When the reaction O-H* + Ti(OiPr)4 → O-Ti(OiPr)3* + iPrOH (first ligand exchange) on hydroxylated wz-ZnO(10-10) surface bearing 3.0 terminal and 3.0 bridging OH plus 3.0 H2O per nm² (1.34 nm² supercell) is calculated with rev-vdW-DF2//r²SCAN+rVV10 (remark: not checked against measurements), the precursor-state adsorption energy before reaction (negative = bound) is -1.18 eV, the energy of reaction between isolated reactants and isolated products is 0.11 eV, the reaction energy at the most stable site found, from separated reactants to separated products is -0.70 eV, the energy of the adsorbed products relative to the separated reactants, before desorption is -0.96 eV and the energy required to desorb the gaseous product is 1.07 eV.
When an O atom (bonded to 1 In and 4 Zn; 3.10 Å from the defect) at interstitial H (charge +1; as a hydroxyl; nearest metals Zn at 2.4 Å, Zn at 2.4 Å, Zn at 2.5 Å, In at 2.8 Å and Ga at 2.8 Å) in amorphous In-Ga-Zn oxide (In:Ga:Zn = 1:3:6) is calculated with DFT (r2SCAN) (remark: such values missed their lab check; a learned potential made the glass; includes a lasting rearrangement of the glass), the C_Q (e²qQ/h) of ¹⁷O is 1.53 MHz and the electric-field-gradient (EFG) asymmetry η is 0.29.
When an O atom (bonded to 2 Ga; 2.70 Å from the defect) at an O vacancy (charge 0; the missing O was bonded to 3 Ga; nearest metals Ga at 1.6 Å, Ga at 1.6 Å, Ga at 2.7 Å, Ga at 3.1 Å and Ga at 3.6 Å) in amorphous Ga2O3 is calculated with DFT (r2SCAN) (remark: not checked against measurements; a learned potential made the glass; with the core hole its sign may differ), the initial-state ΔBE(O 1s) vs. the O mean in the defect-free film is -1.12 eV and the O 1s BE shift (initial state only, same atom, defective minus pristine) is -0.36 eV.
When an unsupported (100) nanosheet comprising 6 cationic layers of orthorhombic Pca21-HfO2 (polar axis c, 1×2 cell, bare, 2 Lu for Hf and 1 O vacancy per 51 Å² cell, dopants in the middle layers) is calculated with r²SCAN on r²SCAN+rVV10 geometries (remark: not checked against measurements; the doped film is only metastable; includes a rearrangement of a face), the Lu dopant solution energy vs. bixbyite Lu2O3 taken in and monoclinic HfO2 expelled is 0.634 eV per Lu and the abs. change in face-to-face E_vac offset (doped vs. undoped) is 0.37 eV.
We ran DFT (r2SCAN) on an O atom (bonded to 2 In, 1 Ga and 1 Zn; to 2 In and 1 Zn without the defect; 2.64 Å from the defect) at an O vacancy with one H 2.9 Å away (charge -1; as H on metal; the missing O was bonded to 2 Ga and 1 Zn; the metals nearest to the vacant site are In at 2.1 Å, In at 2.1 Å, Zn at 2.2 Å, Zn at 3.3 Å and Ga at 3.4 Å) in a-In–Ga–Zn–O with cation ratio In:Ga:Zn = 2:1:2 (remark: such values missed their lab check; a learned potential made the glass; it may ionize in a larger cell; metals trap two of the electrons, and in HSE06 such forms are almost never as stable as charge +1; includes a lasting rearrangement of the glass) and found that its C_Q (e²qQ/h) of ¹⁷O is -2.20 MHz and its electric-field-gradient (EFG) asymmetry η is 0.86.
When the etch step (*Ge)2(*GeH)Si(OH) + HBr(g) → (*Ge)2SiBr(OH) + *GeH2 (HBr breaking the Si-Ge dimer bond) on Si0.5Ge0.5(100), with OH on each dimer's Si and H on its Ge, on alternate sides of the row (at the Si that starts bonded to O at 1.66, Ge at 2.39, Ge at 2.39 and Ge at 2.46 Å, whose 2.46 Å bond breaks, 1.22 nm² cell) is calculated with r²SCAN+rVV10 (remark: one random arrangement of the alloy), the interatomic distance between the newly bonded Si and Br atoms in the product is 2.25 Å and the interatomic distance between the newly bonded Ge and H atoms in the product is 1.53 Å.
We ran TASK on V_O + H near the interface of amorphous Al2O3 on beta-Ga2O3(-201) (6.0 Å from interface 1 on the β-Ga2O3 side) (remark: one site in one model; the passivant doesn't stay bonded at the defect; its depth differs with its charge; the same calculation in HSE06 missed its lab check) and found that its defect transition energy (+3/+1) measured upward from the top of the β-Ga2O3 valence band is 1.58 eV.
When a Ga dopant on a Si site adjacent to a Ge dopant on a Si site in low quartz (SiO2) (charge +1, spin 1, about C1 symmetry, nucleus: O with 1 Ge at 1.83 Å and 1 Ga at 1.95 Å, with the most spin) is calculated with r²SCAN on HSE06 geometries (remark: in a test radical the isotropic part was over 25% off the all-electron value), the isotropic hyperfine parameter a for ¹⁷O is -42.9 MHz and the anisotropic part b of the ¹⁷O hyperfine interaction (A∥ = a_iso + 2b) is -56.8 MHz.
When a C dopant on an O site adjacent to a Mg dopant on a Hf site in HfZrO4 (space group Pc) (polar orthorhombic phase, Hf and Zr in alternate (001) planes, charge +1, spin 1/2, on the O site with 2 Hf and 1 Zr at a mean 2.11 Å, about C1 symmetry, nucleus: O with 2 Zr at 2.10 to 2.30 Å and 2 Hf at 2.13 to 2.20 Å, 2.61 Å from the atom with the most spin) is calculated with hybrid DFT (HSE06) (remark: this charge is never the stable one), the isotropic hyperfine parameter a for ¹⁷O is -12.1 MHz, the anisotropic part b of the ¹⁷O hyperfine interaction (A∥ = a_iso + 2b) is -3.49 MHz, the ¹⁷O nuclear quadrupole coupling e²Qq/h is -1.19 MHz, the EFG asymmetry (V_xx − V_yy)/V_zz is 0.39, the ∫(ρ↑ − ρ↓) dV over the atom's Voronoi cell is 0.026 electrons and the local s-channel spin population (PAW-sphere projection) is 0.001 electrons.
When Ga at the Si site near the SiO2-on-GaN polar-face interfaces (SiO2/GaN interface #1 (Ga-polar, (0001)), 2.0 Å on the amorphous SiO2 side, bonded to 4 O) is calculated with HISS (remark: one site in one model; involves a charge at which the stack's own anions bond to each other; the same calculation in HSE06 missed its lab check), the thermodynamic charge-state transition energy (+1/0) from the valence band top of GaN is 0.77 eV.
When an O atom (bonded to 1 Ga and 2 Zn; 3.75 Å from the defect) at an O vacancy (charge +2; the missing O was bonded to 2 Ga and 1 Zn; nearest metals Zn at 2.0 Å, Ga at 2.4 Å, Ga at 3.0 Å, Zn at 3.5 Å and In at 3.6 Å) in a-In–Ga–Zn–O with cation ratio In:Ga:Zn = 1:4:1 is calculated with DFT (r2SCAN) (remark: not checked against measurements; a learned potential made the glass; without the cell's charged background, about 0.2 eV higher per unit of positive charge; with the core hole its sign may differ), the initial-state ΔBE(O 1s) vs. the O mean in the defect-free film is -0.32 eV and the O 1s BE shift (initial state only, same atom, defective minus pristine) is 0.33 eV.
When the reaction Rh(hfac)(CO)2* → Rh(CO)2* + hfac* on Rh(111) precovered with 10.2 Si per nm² (1.57 nm² cell, hfac: hexafluoroacetylacetonate) is calculated with r²SCAN+rVV10//rev-vdW-DF2 (remark: the same calculation in rev-vdW-DF2 missed its lab check on clean surfaces' barriers; the slab's lower magnetic state isn't used), the energy of the activated complex relative to the reactant in the gas phase is -3.56 eV.